We ran r²SCAN+rVV10 on Ba8Pt3Au in R-3m (remark: metallic, and in good metals electrons carry most of the heat) and found that its bulk-to-shear modulus ratio is 2.36, its vl is 2.03 km/s, its S-wave velocity VS is 1.05 km/s, its mean sound speed is 1.18 km/s, its ΘD is 98 K and its glass limit of κ_lat is 0.18 W/m-K.